Computed values

Task: estimate the DFT-PBEsol result for the 180° domain wall on (10-10) in wurtzite AlN (the zigzag inversion boundary IDB*, at +4% biaxial strain across the polar axis) (remark: not checked against measurements).
Answer: wall energy 201 mJ/m², E_a for one-step motion of the whole domain wall, per unit area 300.8 mJ/m² and polarization jump across the domain wall 227.6 μC cm⁻²

Q: What does r2SCAN+rVV10 give for the 180° domain wall on (110) in polar orthorhombic (Pca21) Hf0.5Zr0.5O2 (a twin that exchanges a and b, by the operation (b,-a,-c), cations ordered in planes that alternate along c) (remark: not checked against measurements; the cell's two walls differ)?
A: The wall energy is 539.8 mJ/m², the E_b for whole-wall migration by one step, oxygen staying within its cation tetrahedron is 92.3 mJ/m² and the critical field for rigid domain-wall motion at 0 K with oxygen remaining in its cation tetrahedron is 8.3 MV/cm.